Compound, Case, Method, Remark, Result
"thermal ALD of NbSi2 on Si-terminated NbSi2(10-12) from NbCp(CO)4, then SiCl4, then H2", "doses: 10 Pa for 2 s then 100 Pa for 10 s then 100 Pa for 10 s, with 5 s purges", a mean-field microkinetic model on optB88-vdW//rev-vdW-DF2 (worse than guessing on published processes), "this model missed its lab check; the model has no sink for the precursor's carbon, so any that stays limits growth; saturation is unsure, as dense layers rebuild the surface; no growth of NbSi2, with solid NbC favoured; that may be false, as this functional puts deposition too far uphill", net growth per cycle of niobium at a deposition temperature of 400 °C 0.00 atoms/nm²; net growth per cycle of silicon at a deposition temperature of 400 °C 0.00 atoms/nm²
the gas-phase reaction SiMe3(OMe) → SiMe3 + OMe, -, r2SCAN-D4//PBE0-D3(BJ), not checked against measurements, DH_298 (bond dissociation enthalpy) 455.4 kJ mol⁻¹
gaseous BF(NH3)⁺, "doublet, cation of: amminefluoroboron", ωB97X-D3(BJ), -, E_ZPE 1.218 eV; lowest normal-mode frequency (harmonic) 109 1/cm; highest harmonic frequency ω_max 3476 1/cm
"one Sn atom on free-standing monolayer h-BN with a 21.8° tilt boundary of pentagons and heptagons, with B-B bonds", where it lands from below, r2SCAN+rVV10, -, QTAIM charge of Sn 0.14 e; Hirshfeld magnetic moment of Sn 1.49 Bohr magnetons; net spin moment 2 Bohr magnetons; r_min(Sn–N) 2.55 Å; r_min(Sn–B) 2.84 Å
a-InGaZnO₄, "In atom (bonded to 6 O; 3.39 Å from the defect) at an O vacancy holding one H (charge +1; as H on metal; the missing O was bonded to 2 Ga and 1 Zn; nearest metals Ga at 1.8 Å, Zn at 2.0 Å, Ga at 2.8 Å, In at 2.9 Å and In at 3.4 Å)", DFT-r2SCAN, "not checked against measurements; a learned potential made the glass; includes a lasting rearrangement of the glass; without the cell's charged background, about 0.2 eV higher per unit of positive charge; with the core hole its sign may differ", "ΔE_B(In 1s, initial state) with respect to the pristine-film In average 0.18 eV; defect-induced initial-state shift in the In 1s binding energy of the same atom 0.09 eV"
gas-phase reaction Zr(NMe2)3(acac) → Zr(NMe2)2(acac) + NMe2, acac: acetylacetonato, r2SCAN-D4//PBE0-D3(BJ), not checked against measurements, DH_298 (bond dissociation enthalpy) 268.9 kJ mol⁻¹
adsorbed H₂O₂ on a bare monoclinic HfO₂ (-111) surface, "non-dissociative adsorption, θ = 0.76 nm⁻²", r2SCAN+rVV10, "at best metastable, as a reacted form is lower in r2SCAN+rVV10", "E_def,surf 0.41 eV; distortion energy of the adsorbate, E_dist,ads 0.39 eV; adsorbate-surface interaction energy E_int at the adsorbed geometry -2.39 eV; ΔE_c,nl on adsorption (nonlocal dispersion term) -0.22 eV; change in zero-point energy upon adsorption 0.01 eV; highest harmonic ν̃ of the adsorbate 3345 1/cm"
gas-phase dissociative ionization e⁻ + Mg(OH)(OMe) → Mg(OH) + OCH3⁺ (rearranged) + 2 e⁻, -, r2SCAN-D4//ωB97X-D3(BJ), not checked against measurements, minimum energy thermochemically required for the reaction at 0 K 11.21 eV
the reaction CH3CHCH* → CH2CHCH* + H* on Si-terminated hexagonal MoSi2(10-11), -, RPBE//rev-vdW-DF2, not checked against measurements, energy of reaction with all species adsorbed separately 0.18 eV
gaseous Zr(NMe2)3(OMe), -, PBE0-D3(BJ), -, "dipole moment 0.32 D; HOMO energy, E_HOMO -5.88 eV; calculated energy difference between the LUMO and the HOMO 5.57 eV; ZPE 746.6 kJ mol⁻¹; S⦵(298 K) 607 J/(mol K); harmonic ν̃ of the most intense IR band 2963 1/cm"
amorphous In-Ga-Zn oxide (In:Ga:Zn = 1:2:1), "Ga atom (bonded to 4 O; 3.95 Å from the defect) at interstitial H (charge -1; as a hydroxyl; nearest metals In at 2.6 Å, Ga at 2.6 Å, In at 2.6 Å, Ga at 2.9 Å and Ga at 3.3 Å)", DFT-r2SCAN, "such values missed their lab check; a learned potential made the glass; metals trap two of the electrons, and in HSE06 such forms are almost never as stable as charge +1; includes a lasting rearrangement of the glass", ⁷¹Ga C_Q 14.2 MHz; electric field gradient asymmetry parameter 0.56
the sublimation Al2(NHtBu)2Cl4(s) → Al2(NHtBu)2Cl4(g), "molecular crystal, space group P21/c, 2 formula units per primitive cell, hypothetical packing copied from the Ga analogue", r2SCAN-D4//rev-vdW-DF2, the same calculation in rev-vdW-DF2 missed its lab check on differences between like compounds, "electronic sublimation energy (no vibrational corrections) 105.5 kJ mol⁻¹; solid-to-gas enthalpy change at 298 K 101.6 kJ mol⁻¹; change in D4 dispersion energy on sublimation (static, gas minus crystal) 64.1 kJ mol⁻¹"
gaseous IrH(PF3)3, name: hydridotris(trifluorophosphine)iridium, ωB97M-V//ωB97X-D3(BJ), not checked against measurements, vertical ionization energy 8.87 eV; adiabatic ionization potential 8.25 eV; VEA 1.22 eV; AEA 2.15 eV; vertical detachment energy of the anion 3.22 eV
dissociation of adsorbed Ta(HBr)NBr₂ to adsorbed TaNBr₂ and HBr on N-terminated ε-TaN(10-11), -, r2SCAN+rVV10//rev-vdW-DF2, this method puts whole depositions too far uphill, energy of reaction with all species adsorbed separately -0.78 eV
HCHO* → CH₂* + O* on the Al-terminated θ-CuAl₂(001) surface, -, RPBE//rev-vdW-DF2, -, "activation energy from the adsorbed reactant 0.65 eV; E_a,app (from the gas-phase reactant) -1.24 eV"
"TiO₂ (anatase, 8 f.u.) with Nd on 1 of the Ti sites and 1 H in interstitial positions", "most stable ordering identified (P1), optimized at zero stress, undistorted anatase axes labeled so that a ≤ b, single-domain state at 0 K and fixed strain", r2SCAN+rVV10 with PBEsol's Born charges and ε∞, "this method missed its lab check; the cell is polar, so this may be a frozen ferroelectric's response", dielectric constant along a between fields of ±1 MV/cm 49.0; P(1 MV/cm) − P(0) along a in the stiffer sense 4.19 μC/cm2; stored energy density at 1 MV/cm along a (stiffer field polarity) 2.05 J/cm³; polarization change ΔP along a under 1 MV/cm applied in the dielectrically softer sense 4.30 μC/cm2; stored energy density at 1 MV/cm along a (softer field polarity) 2.11 J/cm³